compound, system, method, result
gaseous GeCl3(OCH2CF3)⁺, "doublet, cation of: trichloro(2,2,2-trifluoroethoxy)germane", ωB97X-D3(BJ), "charge on the Ge atom from Hirshfeld population analysis (HPA) 0.53 e; q_Hirshfeld per Cl atom -0.01 e; Hirshfeld charge on the 2,2,2-trifluoroethoxo ligand 0.49 e; Hirshfeld spin on Ge 0.01; lowest Hirshfeld spin population (Nα − Nβ) on one Cl atom 0.00; max. Hirshfeld spin on any one Cl atom 0.01"
gaseous GeBr2I2⁻, "doublet, anion of: dibromodiiodogermane", ωB97X-D3(BJ), charge on the Ge atom from Hirshfeld population analysis (HPA) 0.14 e; q_Hirshfeld per Br atom -0.26 e; q_Hirshfeld per I atom -0.31 e; Hirshfeld spin on Ge 0.23; Hirshfeld spin population on each Br atom 0.08; Hirshfeld spin population on each I atom 0.30
gaseous Ge(OMe)⁻, "triplet, anion of: methoxogermanium", ωB97X-D3(BJ), charge on the Ge atom from Hirshfeld population analysis (HPA) -0.56 e; methoxy group Hirshfeld charge q(OMe) -0.44 e; Hirshfeld spin on Ge 1.81; Hirshfeld spin population of the methoxide ligand 0.19
gaseous GeH2(thf)⁺, "doublet, cation of: dihydrido(tetrahydrofuran)germanium", ωB97X-D3(BJ), charge on the Ge atom from Hirshfeld population analysis (HPA) 0.48 e; Hirshfeld charge per terminal H on the central Ge atom 0.00 e; Hirshfeld charge on the tetrahydrofuran ligand 0.53 e; Hirshfeld spin on Ge 0.76; Hirshfeld Nα − Nβ for each terminal H on the central Ge 0.08; Hirshfeld spin population on the tetrahydrofuran ligand 0.07